First-principles data

crystal & case & theory & remark & initial-state Ga 1s binding-energy shift (relative to its element's mean in the defect-free film) [eV] & initial-state Ga 1s binding-energy shift (relative to the same atom without the defect) [eV] \\
\hline
amorphous-phase InGaZnO4 & Ga atom (bonded to 4 O; to 5 O without the defect; 2.19 Å from the defect) at an O vacancy (charge +2; the missing O was bonded to 2 In, 1 Ga and 1 Zn; nearest metals Ga at 2.2 Å, Zn at 2.4 Å, In at 2.4 Å, In at 3.0 Å and Zn at 3.4 Å) & r2SCAN meta-GGA & not checked against measurements; a learned potential made the glass; without the cell's charged background, about 0.2 eV higher per unit of positive charge; with the core hole its sign may differ & 0.15 & 0.33 \\